3C-gallium phosphide, S_P center, charge +1, no free-carrier scattering, 1e20 defects/cm³, 300 K, relaxation-time approximation
functional: HSE06 (partly with r2SCAN force constants) + T-matrix and Boltzmann transport
remark: the same calculation in r2SCAN missed its lab check on dopants that give free carriers; the defect's scattering is probably a little low
frequency below which phonons contribute 50% of κL: 1.9 THz
mean free path below which phonons carry 50% of the heat: 840 nm

4H-SiC (space group P63mc), Pt on Si's site, 4H polytype, hexagonal (h) Si site, charge -1, 3 unpaired electrons, no free-carrier scattering, 1e20 defects/cm³, 300 K, relaxation-time approximation
functional: PBEsol (partly with r2SCAN force constants) + T-matrix and Boltzmann transport
remark: the same calculation in r2SCAN missed its lab check on dopants that give free carriers; the defect's scattering is probably a little low; leaves out scattering by the defect's spin or reorientation; from a small supercell, whose images affect the defect strongly
frequency below which phonons contribute 50% of κL: 5.7 THz
mean free path below which phonons carry 50% of the heat: 110 nm

ZnInGaO4 (space group R3m), Zr on In's site, ordered model, charge +1, no free-carrier scattering, 1e20 defects/cm³, 300 K, relaxation-time approximation
functional: PBEsol (partly with r2SCAN force constants) + T-matrix and Boltzmann transport
remark: the same calculation in r2SCAN missed its lab check on dopants that give free carriers; the defect's scattering is probably a little low; the change in the bonds probably reaches beyond the atoms calculated; the real, disordered material conducts heat much less well
frequency below which phonons contribute 50% of κL: 1.6 THz
mean free path below which phonons carry 50% of the heat: 210 nm

zincblende aluminum arsenide (space group F-43m), B_As center, charge -2, no free-carrier scattering, 1e20 defects/cm³, 300 K, relaxation-time approximation
functional: PBEsol (partly with r2SCAN force constants) + T-matrix and Boltzmann transport
remark: the same calculation in r2SCAN missed its lab check on dopants that give free carriers; the defect's scattering is probably a little low
frequency below which phonons contribute 50% of κL: 1.6 THz
mean free path below which phonons carry 50% of the heat: 440 nm

zincblende gallium arsenide (space group F-43m), H_i center, charge -1, no free-carrier scattering, 1e20 defects/cm³, 300 K, relaxation-time approximation
functional: r2SCAN + T-matrix and Boltzmann transport
remark: this method missed its lab check on dopants that give free carriers; the defect's scattering is probably a little low
frequency below which phonons contribute 50% of κL: 1.4 THz
mean free path below which phonons carry 50% of the heat: 200 nm

m-zirconia, N_O center, threefold O site, charge -1, no free-carrier scattering, 1e20 defects/cm³, 300 K, relaxation-time approximation
functional: PBEsol (partly with r2SCAN force constants) + T-matrix and Boltzmann transport
remark: the same calculation in r2SCAN missed its lab check on dopants that give free carriers; the defect's scattering is probably a little low; the host's anharmonic force constants fit less well than usual
frequency below which phonons contribute 50% of κL: 2.8 THz
mean free path below which phonons carry 50% of the heat: 27 nm

α-Ga2O3 (space group R-3c), H on O's site, charge +1, no free-carrier scattering, 1e20 defects/cm³, 300 K, relaxation-time approximation
functional: r2SCAN + T-matrix and Boltzmann transport
remark: this method missed its lab check on dopants that give free carriers; the defect's scattering is probably a little low
frequency below which phonons contribute 50% of κL: 2.5 THz
mean free path below which phonons carry 50% of the heat: 67 nm

C (space group Fd-3m), interstitial Mo, neutral, 1e20 defects/cm³, 300 K, relaxation-time approximation
functional: PBEsol (partly with r2SCAN force constants) + T-matrix and Boltzmann transport
remark: the same calculation in r2SCAN missed its lab check; from a small supercell, whose images affect the defect strongly
frequency below which phonons contribute 50% of κL: 9.5 THz
mean free path below which phonons carry 50% of the heat: 170 nm